At the MS-B86bl level, Sn substituting for Al (site 1 of 3) in WAl5 (P6322) (1 in 30) shows a density of states within about 0.4 eV of the Fermi level of 0.214 states/eV per atom.

At the PBEsol level, a substitutional Sb impurity at the Ge site in Ba4GeI2Te (No. 10) (1 in 4) shows a computed gap between filled and empty levels of 0.000 eV.

According to HSEsol, the (11-20) surface of Ga5N2PAs2 (R3m) (5.5 Å film) (remark: doubtful: the cell's symmetry or starting geometry may have kept it from a lower structure) has an electron affinity of 4.37 eV.

At the PBEsol+D3(BJ) level, a substitutional Ag impurity at the In site in delafossite copper indium oxide (No. 166) (1 in 7) shows a net spin moment of the cell of 2 μB and a largest spin moment on one atom of 0.461 μB.